Formula, Symmetry, Case, Method, Remark, Energy relative to the Pnma structure [meV/atom]
alpha-BiF3, -, started as Fm-3m, PBEsol, -, 223.7
SbOF, P21/c, -, PBEsol+D3, -, 0.66
epsilon-FeSi-type NiSi, -, -, PBE, doubtful: it includes the strain energy of another functional's geometry, 105.0
SrSnO3, Imma, -, LDA, doubtful: it includes the strain energy of another functional's geometry, 6.46
BaI2, P-3m1, -, PBE+D3(BJ), -, 92.43
rock-salt SnSe, Fm-3m, -, PBE, doubtful: it includes the strain energy of another functional's geometry, -2.66
α-Ca2SiO4, P-3m1, -, MACE-MPA-0 (machine-learned potential), -, 139.3
Fe2P-type BaCl2, -, -, PET-MAD-S 1.6+D3(BJ) (machine-learned potential), -, 1.43
hexagonal CaH2, -, -, PET-OMat-S (machine-learned potential), -, 52.32
PdSi, I4/mcm, -, PET-OMAD-S (machine-learned potential), -, 202.0